Calculated properties

Task: estimate the PBEsol ΔSCF on r2SCAN+rVV10 geometries result for a surface Ir atom (bonded to H and 9 Ir; 0.1 Å above the adsorbate-free surface's top heavy atom) beside the adsorbed product of the step Pt(MeCp)Me3 → C9H15Pt* + H* (Pt(MeCp)Me3 dissociates at a C-H bond of the ring's methyl) on bare Ir(111) (coverage 0.98 per nm²) (remark: its lab check passed, but had no case like this; the product may have lower forms).
Answer: iridium 4f7/2 electron binding energy below the Fermi level after calibration against a single experimental peak 60.56 eV and Ir 4f7/2 CLS relative to the substrate component -0.25 eV